Calculated properties

r²SCAN+rVV10 predicts that layered hexagonal Al$_{0.75}$Sc$_{0.25}$N with Zr donors on 6.25% of the cation sublattice and compensating metal-site vacancies on 2.08% of it, flat layers imposed (epitaxially strained to the (0001) plane of the wurtzite phase at -1% biaxial strain, single Al$_{32}$Sc$_{12}$Zr$_{3}$N$_{48}$ SQS) has a Q$_{Bader}$(Al), mean of 2.52 e, a Q$_{Bader}$(Sc), mean of 1.85 e, a Q$_{Bader}$(Zr), mean of 2.30 e and a Q$_{Bader}$(N), mean of -2.28 e.
r²SCAN+rVV10 predicts that P42/nmc-phase HfO$_{2}$ with 3.12% Al and 3.12% Y cation substitution, compensated by vacancies on 1.56% of the O sites (fully relaxed Hf$_{30}$AlYO$_{63}$ supercell, one special quasi-random structure) (remark: the tetragonal cell is distorted, and is tetragonal only on average) has a Q$_{Bader}$(Al), mean of 2.57 e, a Q$_{Bader}$(Hf), mean of 2.73 e, a Q$_{Bader}$(Y), mean of 2.26 e and a Q$_{Bader}$(O), mean of -1.38 e.
r²SCAN+rVV10 predicts that HfO$_{2}$, tetragonal, S.G. P42/nmc, cation sites 6.25% Al and 3.12% Mo (fully relaxed Hf$_{29}$Al$_{2}$MoO$_{64}$ supercell, one special quasi-random structure) (remark: the tetragonal cell is distorted, and is tetragonal only on average) has a Q$_{Bader}$(Al), mean of 2.59 e, a Q$_{Bader}$(Hf), mean of 2.73 e, a Q$_{Bader}$(Mo), mean of 2.87 e and a Q$_{Bader}$(O), mean of -1.36 e.
r²SCAN+rVV10 gives AlN in the flat-layer P6_3/mmc-type hexagonal structure (planarity imposed), with Be on 8.33% and Zr on 8.33% of cation sites (fully relaxed Al$_{40}$Be$_{4}$Zr$_{4}$N$_{48}$ supercell, one special quasi-random structure) a Q$_{Bader}$(Al), mean of 2.52 e, a Q$_{Bader}$(Be), mean of 1.75 e, a Q$_{Bader}$(Zr), mean of 2.31 e and a Q$_{Bader}$(N), mean of -2.44 e.
r²SCAN+rVV10 predicts that Mg/Ge co-doped zinc-blende AlN (8.33% Mg and 8.33% Ge, as fractions of cation sites) (fully relaxed Al$_{40}$Mg$_{4}$Ge$_{4}$N$_{48}$ supercell, one special quasi-random structure) has a Q$_{Bader}$(Al), mean of 2.49 e, a Q$_{Bader}$(Ge), mean of 2.04 e, a Q$_{Bader}$(Mg), mean of 1.69 e and a Q$_{Bader}$(N), mean of -2.39 e.
r²SCAN+rVV10 gives HfO$_{2}$, tetragonal, S.G. P42/nmc, cation sites 6.25% Al and 3.12% W (fully relaxed Hf$_{29}$Al$_{2}$WO$_{64}$ supercell, one special quasi-random structure) (remark: the tetragonal cell is distorted, and is tetragonal only on average) a Q$_{Bader}$(Al), mean of 2.59 e, a Q$_{Bader}$(Hf), mean of 2.73 e, a Q$_{Bader}$(W), mean of 3.14 e and a Q$_{Bader}$(O), mean of -1.37 e.
r²SCAN+rVV10 gives layered hexagonal (held flat) AlN with Zn on 12.5% of the cation sites and W on 4.17% of the cation sites (stress-free, one quasi-random Al40Zn6W2N48 cell) a Q$_{Bader}$(Al), mean of 2.52 e, a Q$_{Bader}$(Zn), mean of 1.15 e, a Q$_{Bader}$(W), mean of 2.54 e and a Q$_{Bader}$(N), mean of -2.35 e.